PBE barriers and bonds in kinetic Monte Carlo predicts that the Pd(100) surface at 445 K under an incident Pd flux of 0.5 ML/s has a log10 of the islands per cm² of 12.64 and a seed left bare at 1 ML of 11.1 %.
PBE barriers and bonds in kinetic Monte Carlo gives gold deposited at 0.001 monolayers per second on the (100) surface of palladium held at 325 K and +2% strain a log10 of the islands per cm² of 12.23 and a seed left bare at 1 ML of 1.01 %.
PBE barriers and bonds in kinetic Monte Carlo gives Cu deposited on Rh(100) at 280 K and 0.001 ML/s a log10 of the islands per cm² of 12.88 and a seed left bare at 1 ML of 7.20 %.
PBE barriers and bonds in kinetic Monte Carlo predicts that Al on Al(100), at 230 K and 100 ML/s has a log10 of the islands per cm² of 13.44 and a seed left bare at 1 ML of 15.1 %.